With PBEsol, we obtain for CoNiGeSi (space group Pmm2) (-3% biaxial strain in the (100) plane) a mean Fermi velocity of 3.074 10⁵ m/s, an energy relative to the unstrained cell of 11.74 meV/atom and a mean in-plane stress, positive in tension of -5.305 GPa.